First-principles data

crystal & space group & method & result \\
\hline
monoclinic Ti$_{3}$La$_{3}$O$_{8}$Se$_{2}$ & P2$_{1}$/m & r2SCAN+U & n(La 5d) per atom summed over filled states 1.2; occupied La 5d band center relative to the valence band maximum -4.10 eV; n(La 4f) per atom summed over filled states 0.2; occupied La 4f band center relative to the valence band maximum -3.29 eV; n(Ti 3d) per atom summed over filled states 2.0; occupied Ti 3d band center relative to the valence band maximum -4.96 eV \\
tetragonal Mn$_{3}$Si$_{4}$ & I4/mmm & DFT (r2SCAN) & n(Mn 3d) per atom summed over filled states 6.3; occupied Mn 3d band center relative to the Fermi level -2.00 eV; n(Si 3p) per atom summed over filled states 2.8; occupied Si 3p band center relative to the Fermi level -5.38 eV \\
CePdPb & P-62m & DFT (r2SCAN) & n(Ce 5d) per atom summed over filled states 2.0; occupied Ce 5d band center relative to the Fermi level -2.35 eV; n(Ce 4f) per atom summed over filled states 1.2; occupied Ce 4f band center relative to the Fermi level -0.40 eV; n(Pd 4d) per atom summed over filled states 9.2; occupied Pd 4d band center relative to the Fermi level -3.43 eV \\
YPd14Bi & P4/mmm & DFT (r2SCAN) & n(Bi 6p) per atom summed over filled states 2.9; occupied Bi 6p band center relative to the Fermi level -4.54 eV \\
cubic MoCdTl$_{2}$F$_{6}$ & Fm-3m & r2SCAN+U & n(Tl 6s) per atom summed over filled states 1.9; occupied Tl 6s band center relative to the Fermi level -6.32 eV; n(Tl 6p) per atom summed over filled states 0.6; occupied Tl 6p band center relative to the Fermi level -4.97 eV; n(Cd 4d) per atom summed over filled states 10; occupied Cd 4d band center relative to the Fermi level -9.83 eV \\
tetragonal yttrium oxychloride & P4/nmm & DFT (r2SCAN) & n(Y 4d) per atom summed over filled states 1.2; occupied Y 4d band center relative to the valence band maximum -2.21 eV; n(O 2p) per atom summed over filled states 4.9; occupied O 2p band center relative to the valence band maximum -1.47 eV; n(Cl 3p) per atom summed over filled states 5.5; occupied Cl 3p band center relative to the valence band maximum -1.96 eV \\
C12H16Cl2CuN4O8 & P-1 & r2SCAN+rVV10 & n(N 2p) per atom summed over filled states 3.8; occupied N 2p band center relative to the valence band maximum -5.59 eV; n(H 1s) per atom summed over filled states 0.6; occupied H 1s band center relative to the valence band maximum -6.31 eV; n(Cu 3d) per atom summed over filled states 9.3; occupied Cu 3d band center relative to the valence band maximum -2.26 eV \\
trigonal MgAc$_{6}$Ge$_{2}$S$_{14}$ & P3 & r2SCAN+rVV10 & n(S 3p) per atom summed over filled states 4.7; occupied S 3p band center relative to the valence band maximum -1.90 eV \\
Y2CrZnC & P4/mmm & DFT (r2SCAN) & n(C 2p) per atom summed over filled states 3.4; occupied C 2p band center relative to the Fermi level -3.15 eV \\
monoclinic IrCaSr$_{3}$ & C2/c & r2SCAN+rVV10 & n(Ir 5d) per atom summed over filled states 9.0; occupied Ir 5d band center relative to the Fermi level -1.75 eV \\
orthorhombic Cu$_{4}$ZrHf$_{2}$Si$_{4}$ & Immm & DFT (r2SCAN) & n(Hf 5d) per atom summed over filled states 3.3; occupied Hf 5d band center relative to the Fermi level -3.29 eV; n(Zr 4d) per atom summed over filled states 3.3; occupied Zr 4d band center relative to the Fermi level -2.65 eV; n(Cu 3d) per atom summed over filled states 9.7; occupied Cu 3d band center relative to the Fermi level -4.38 eV \\
Ba2Mg4In3Sn & P-4m2 & DFT (r2SCAN) & n(Ba 5p) per atom summed over filled states 6.0; occupied Ba 5p band center relative to the Fermi level -13.77 eV; n(In 5s) per atom summed over filled states 1.6; occupied In 5s band center relative to the Fermi level -5.26 eV; n(In 5p) per atom summed over filled states 3.3; occupied In 5p band center relative to the Fermi level -1.43 eV \\
tetragonal Sn$_{2}$Pd$_{2}$Ca & P4/nmm & DFT (r2SCAN) & n(Pd 4d) per atom summed over filled states 9.4; occupied Pd 4d band center relative to the Fermi level -3.39 eV; n(Sn 5s) per atom summed over filled states 1.5; occupied Sn 5s band center relative to the Fermi level -7.62 eV; n(Sn 5p) per atom summed over filled states 3.0; occupied Sn 5p band center relative to the Fermi level -2.93 eV \\
orthorhombic CdK$_{2}$I$_{2}$Br$_{2}$ & Ama2 & r2SCAN+rVV10 & n(K 3p) per atom summed over filled states 6.0; occupied K 3p band center relative to the valence band maximum -12.30 eV; n(Cd 4d) per atom summed over filled states 10; occupied Cd 4d band center relative to the valence band maximum -7.18 eV; n(I 5p) per atom summed over filled states 5.6; occupied I 5p band center relative to the valence band maximum -0.74 eV \\
tetragonal TiLaPO & P4/nmm & DFT (r2SCAN) & n(P 3p) per atom summed over filled states 4.0; occupied P 3p band center relative to the Fermi level -3.38 eV; n(O 2p) per atom summed over filled states 4.7; occupied O 2p band center relative to the Fermi level -4.43 eV \\
SrCaMnS3 & Pnma & DFT (r2SCAN) & n(Mn 3d) per atom summed over filled states 5.4; occupied Mn 3d band center relative to the valence band maximum -2.32 eV; n(S 3p) per atom summed over filled states 5.3; occupied S 3p band center relative to the valence band maximum -2.25 eV \\
rhombohedral Zn$_{3}$Au$_{3}$Y & R-3 & DFT (r2SCAN) & n(Y 4d) per atom summed over filled states 2.4; occupied Y 4d band center relative to the Fermi level -2.92 eV; n(Au 5d) per atom summed over filled states 9.7; occupied Au 5d band center relative to the Fermi level -5.15 eV; n(Zn 3d) per atom summed over filled states 10; occupied Zn 3d band center relative to the Fermi level -7.71 eV \\
hexagonal IrLaAs & P6$_{3}$/mmc & DFT (r2SCAN) & n(La 5d) per atom summed over filled states 2.0; occupied La 5d band center relative to the Fermi level -2.72 eV; n(La 4f) per atom summed over filled states 0.2; occupied La 4f band center relative to the Fermi level -1.69 eV; n(Ir 5d) per atom summed over filled states 8.1; occupied Ir 5d band center relative to the Fermi level -2.47 eV \\
rhombohedral Sc$_{8}$C$_{3}$ON$_{3}$ & R-3m & DFT (r2SCAN) & n(Sc 3d) per atom summed over filled states 1.6; occupied Sc 3d band center relative to the Fermi level -2.22 eV; n(C 2p) per atom summed over filled states 3.4; occupied C 2p band center relative to the Fermi level -1.43 eV; n(O 2p) per atom summed over filled states 5.0; occupied O 2p band center relative to the Fermi level -5.69 eV \\
monoclinic Sc$_{2}$La$_{3}$Se$_{7}$ & C2/m & r2SCAN+rVV10 & n(La 5d) per atom summed over filled states 1.8; n(La 4f) per atom summed over filled states 0.2; occupied La 4f band center relative to the Fermi level -2.98 eV; n(Sc 3d) per atom summed over filled states 1.7; n(Se 4p) per atom summed over filled states 4.6; occupied Se 4p band center relative to the Fermi level -3.84 eV \\
rhombohedral Co$_{3}$VSc$_{2}$ & R-3m & DFT (r2SCAN) & n(Sc 3d) per atom summed over filled states 2.0; occupied Sc 3d band center relative to the Fermi level -1.99 eV; n(V 3d) per atom summed over filled states 4.0; occupied V 3d band center relative to the Fermi level -2.11 eV; n(Co 3d) per atom summed over filled states 7.9; occupied Co 3d band center relative to the Fermi level -1.88 eV \\
monoclinic ZnNaKCl$_{4}$ & P2$_{1}$/m & r2SCAN+rVV10 & n(K 3p) per atom summed over filled states 6.0; occupied K 3p band center relative to the valence band maximum -11.46 eV; n(Zn 3d) per atom summed over filled states 10; occupied Zn 3d band center relative to the valence band maximum -4.89 eV; n(Cl 3p) per atom summed over filled states 5.7; occupied Cl 3p band center relative to the valence band maximum -1.30 eV \\
hexagonal V$_{6}$YGe$_{6}$ & P6/mmm & DFT (r2SCAN) & n(Ge 4p) per atom summed over filled states 2.9; occupied Ge 4p band center relative to the Fermi level -3.00 eV \\
monoclinic C$_{15}$H$_{18}$Cl$_{2}$S$_{2}$ & C2/c & r2SCAN+rVV10 & n(C 2p) per atom summed over filled states 3.2; n(H 1s) per atom summed over filled states 0.7; occupied H 1s band center relative to the valence band maximum -5.31 eV; n(S 3p) per atom summed over filled states 3.9; occupied S 3p band center relative to the valence band maximum -3.58 eV; n(Cl 3p) per atom summed over filled states 5.2 \\
orthorhombic PtCr$_{3}$B$_{3}$ & Cmcm & DFT (r2SCAN) & n(Cr 3d) per atom summed over filled states 5.0; occupied Cr 3d band center relative to the Fermi level -2.32 eV; n(Pt 5d) per atom summed over filled states 8.7; occupied Pt 5d band center relative to the Fermi level -4.94 eV; n(B 2p) per atom summed over filled states 2.6; occupied B 2p band center relative to the Fermi level -4.83 eV \\
triclinic Au$_{3}$Ag$_{6}$Pd$_{2}$ & P-1 & DFT (r2SCAN) & n(Pd 4d) per atom summed over filled states 9.5; occupied Pd 4d band center relative to the Fermi level -2.17 eV; n(Ag 4d) per atom summed over filled states 9.9; occupied Ag 4d band center relative to the Fermi level -4.63 eV; n(Au 5d) per atom summed over filled states 9.8; occupied Au 5d band center relative to the Fermi level -4.28 eV \\
Ho2RhSi3 & P63/mmc & DFT (r2SCAN) & n(Ho 5d) per atom summed over filled states 2.2; occupied Ho 5d band center relative to the Fermi level -2.80 eV; n(Rh 4d) per atom summed over filled states 8.4; occupied Rh 4d band center relative to the Fermi level -2.83 eV; n(Si 3p) per atom summed over filled states 2.9; occupied Si 3p band center relative to the Fermi level -3.58 eV \\
rhombohedral SnAlGa$_{2}$ & R-3m & DFT (r2SCAN) & n(Ga 4s) per atom summed over filled states 1.2; occupied Ga 4s band center relative to the Fermi level -5.59 eV; n(Ga 4p) per atom summed over filled states 1.9; occupied Ga 4p band center relative to the Fermi level -3.80 eV; n(Al 3p) per atom summed over filled states 1.9; occupied Al 3p band center relative to the Fermi level -4.80 eV \\
monoclinic PtSc$_{6}$As$_{2}$Se$_{3}$ & C2/m & DFT (r2SCAN) & n(As 4p) per atom summed over filled states 4.1; occupied As 4p band center relative to the Fermi level -3.28 eV; n(Se 4p) per atom summed over filled states 4.8; occupied Se 4p band center relative to the Fermi level -4.62 eV \\
orthorhombic C$_{6}$H$_{4}$Cl$_{2}$N$_{2}$Ni & Pnma & r2SCAN+rVV10 & n(H 1s) per atom summed over filled states 0.7; occupied H 1s band center relative to the valence band maximum -6.12 eV; n(Cl 3p) per atom summed over filled states 5.6; occupied Cl 3p band center relative to the valence band maximum -2.44 eV \\
orthorhombic Al$_{5}$Co$_{2}$Ba & Immm & DFT (r2SCAN) & n(Ba 5p) per atom summed over filled states 5.9; occupied Ba 5p band center relative to the Fermi level -13.17 eV; n(Co 3d) per atom summed over filled states 8.1; occupied Co 3d band center relative to the Fermi level -1.63 eV; n(Al 3p) per atom summed over filled states 2.3; occupied Al 3p band center relative to the Fermi level -2.96 eV \\
tetragonal PdCoSc$_{2}$ & P4/mmm & DFT (r2SCAN) & n(Sc 3d) per atom summed over filled states 1.9; occupied Sc 3d band center relative to the Fermi level -2.15 eV; n(Co 3d) per atom summed over filled states 7.8; occupied Co 3d band center relative to the Fermi level -2.06 eV; n(Pd 4d) per atom summed over filled states 9.2; occupied Pd 4d band center relative to the Fermi level -3.96 eV \\